DFT results

amorphous Ga-Zn oxide (Ga:Zn = 1:2), O atom (bonded to 1 Ga and 2 Zn; 3.35 Å from the defect) at interstitial H (charge -1; as a hydroxyl; nearest metals Zn at 2.5 Å, Zn at 2.7 Å, Zn at 2.8 Å, Ga at 2.9 Å and Ga at 3.0 Å) / LAK on r²SCAN geometries (remark: such values missed their lab check; a learned potential made the glass; it may ionize in a larger cell; metals trap two of the electrons, and in HSE06 such forms are almost never as stable as charge +1) / C_Q(¹⁷O) 4.71 MHz
amorphous InGaZnO4, O atom (bonded to 3 In and 1 Zn; 3.40 Å from the defect) at interstitial H (charge -1; as a hydroxyl; nearest metals In at 2.5 Å, Ga at 2.6 Å, Ga at 2.7 Å, In at 2.8 Å and Ga at 2.9 Å) / r²SCAN (remark: such values missed their lab check; a learned potential made the glass; metals trap two of the electrons, and in HSE06 such forms are almost never as stable as charge +1) / C_Q(¹⁷O) 2.95 MHz / quadrupole asymmetry parameter η 0.47
a-In-Zn-O (cation ratio In:Zn = 1:1), O atom (bonded to 3 In and 1 Zn; 3.52 Å from the defect) at an O vacancy (charge +2; the missing O was bonded to 4 In; nearest metals In at 2.1 Å, In at 2.3 Å, In at 2.6 Å, In at 2.7 Å and Zn at 3.0 Å) / r²SCAN (remark: such values missed their lab check; a learned potential made the glass; includes a lasting rearrangement of the glass) / C_Q(¹⁷O) -2.40 MHz / quadrupole asymmetry parameter η 0.18
amorphous Ga2O3, O atom (neighbours Ga at 1.87 Å (which has 4 O), Ga at 1.88 Å (4 O), Ga at 1.92 Å (4 O); 3.11 Å from the defect) at an O vacancy holding one H (charge +1; as H on metal; the missing O was bonded to 3 Ga; nearest metals Ga at 1.9 Å, Ga at 2.2 Å, Ga at 2.3 Å, Ga at 3.3 Å and Ga at 3.7 Å) / r²SCAN (remark: such values missed their lab check; a learned potential made the glass) / C_Q(¹⁷O) 5.15 MHz / quadrupole asymmetry parameter η 0.51
amorphous mixed oxide of indium, gallium and zinc in the atomic proportions 1:1:4, O atom (bonded to 4 Zn at 1.95 to 2.02 Å), defect-free, quenched sample 3 / HSE06 on r²SCAN geometries (remark: such values missed their lab check; a learned potential made the glass) / C_Q(¹⁷O) 1.43 MHz
a-In-Zn-O (cation ratio In:Zn = 5:1), O atom (bonded to 3 In; to 4 In without the defect; 1.68 Å from the defect) at interstitial H (charge +1; as a hydroxyl; nearest metals In at 2.5 Å, In at 2.6 Å, In at 2.7 Å, In at 2.9 Å and In at 3.0 Å) / HSE06 on r²SCAN geometries (remark: such values missed their lab check; a learned potential made the glass) / C_Q(¹⁷O) 2.98 MHz
a-In-Zn-O (cation ratio In:Zn = 1:2), O atom (bonded to 4 In; 3.32 Å from the defect) at an O vacancy (charge +2; the missing O was bonded to 3 In and 1 Zn; nearest metals In at 2.3 Å, Zn at 2.5 Å, In at 2.7 Å, In at 3.2 Å and In at 3.3 Å) / HSE06 on r²SCAN geometries (remark: such values missed their lab check; a learned potential made the glass) / C_Q(¹⁷O) 4.29 MHz
amorphous mixed oxide of indium, gallium and zinc in the atomic proportions 3:1:2, O atom (bonded to 3 In; 3.95 Å from the defect) at an O vacancy holding two H (charge 0; as two H on metals; the missing O was bonded to 4 In; nearest metals In at 1.9 Å, In at 2.2 Å, In at 2.4 Å, In at 2.4 Å and Ga at 3.4 Å) / LAK on r²SCAN geometries (remark: such values missed their lab check; a learned potential made the glass) / C_Q(¹⁷O) 4.80 MHz